formula	case	method	remark	result
pair of neutral Cd and I atoms in vacuum	lowest electronic state found, relative to the separate atoms	scalar-relativistic MP2	not checked against measurements	interatomic potential energy U(r) at r = 1.6 Å 21.85 eV; interatomic potential energy U(r) at r = 1.8 Å 8.819 eV; interatomic potential energy U(r) at r = 2 Å 2.822 eV; interatomic potential energy U(r) at r = 2.2 Å 0.152 eV; interatomic potential energy U(r) at r = 2.4 Å -0.897 eV; interatomic potential energy U(r) at r = 2.6 Å -1.158 eV
pair of neutral N and Pd atoms in vacuum	lowest electronic state found, relative to the separate atoms	scalar-relativistic r2SCAN	not checked against measurements	interatomic potential energy U(r) at r = 0.15 Å 10555.2 eV; interatomic potential energy U(r) at r = 0.2 Å 6185.5 eV; interatomic potential energy U(r) at r = 0.25 Å 3868.7 eV; interatomic potential energy U(r) at r = 0.3 Å 2523.8 eV; interatomic potential energy U(r) at r = 0.35 Å 1717.1 eV; interatomic potential energy U(r) at r = 0.4 Å 1215.4 eV
pair of neutral Kr and Hf atoms in vacuum	lowest electronic state found, relative to the separate atoms	scalar-relativistic Hartree-Fock	not checked against measurements; lacks spin-orbit coupling, which matters here	interatomic potential energy U(r) at r = 1.1 Å 147.8 eV; interatomic potential energy U(r) at r = 1.2 Å 100.5 eV; interatomic potential energy U(r) at r = 1.3 Å 69.02 eV; interatomic potential energy U(r) at r = 1.4 Å 48.10 eV; interatomic potential energy U(r) at r = 1.5 Å 33.94 eV; interatomic potential energy U(r) at r = 1.6 Å 24.10 eV
pair of neutral F and Ne atoms in vacuum	lowest electronic state found, relative to the separate atoms	scalar-relativistic ωB97M-V	not checked against measurements	interatomic potential energy U(r) at r = 2.2 Å 0.052 eV; interatomic potential energy U(r) at r = 2.4 Å 0.010 eV
pair of neutral S and Ga atoms in vacuum	lowest electronic state found, relative to the separate atoms	scalar-relativistic LDA	not checked against measurements	interatomic potential energy U(r) at r = 1.1 Å 43.51 eV; interatomic potential energy U(r) at r = 1.2 Å 26.81 eV; interatomic potential energy U(r) at r = 1.3 Å 15.44 eV; interatomic potential energy U(r) at r = 1.4 Å 7.761 eV; interatomic potential energy U(r) at r = 1.5 Å 2.683 eV; interatomic potential energy U(r) at r = 1.6 Å -0.577 eV
pair of neutral He and F atoms in vacuum	lowest electronic state found, relative to the separate atoms	scalar-relativistic MP2	not checked against measurements	interatomic potential energy U(r) at r = 1.2 Å 2.442 eV; interatomic potential energy U(r) at r = 1.3 Å 1.637 eV; interatomic potential energy U(r) at r = 1.4 Å 1.087 eV; interatomic potential energy U(r) at r = 1.5 Å 0.713 eV; interatomic potential energy U(r) at r = 1.6 Å 0.462 eV; interatomic potential energy U(r) at r = 1.8 Å 0.186 eV
an isolated pair of neutral Co and Zn atoms	lowest electronic state found, relative to the separate atoms	scalar-relativistic ωB97M-V	not checked against measurements	interatomic potential energy U(r) at r = 0.6 Å 666.1 eV; interatomic potential energy U(r) at r = 0.7 Å 390.9 eV; interatomic potential energy U(r) at r = 0.8 Å 239.2 eV; interatomic potential energy U(r) at r = 0.9 Å 146.1 eV; interatomic potential energy U(r) at r = 1 Å 89.66 eV; interatomic potential energy U(r) at r = 1.1 Å 56.09 eV
an isolated pair of neutral Be and Hg atoms	lowest electronic state found, relative to the separate atoms	scalar-relativistic r2SCAN	not checked against measurements	interatomic potential energy U(r) at r = 0.45 Å 722.0 eV; interatomic potential energy U(r) at r = 0.5 Å 533.6 eV; interatomic potential energy U(r) at r = 0.6 Å 310.1 eV; interatomic potential energy U(r) at r = 0.7 Å 190.0 eV; interatomic potential energy U(r) at r = 0.8 Å 117.9 eV; interatomic potential energy U(r) at r = 0.9 Å 73.92 eV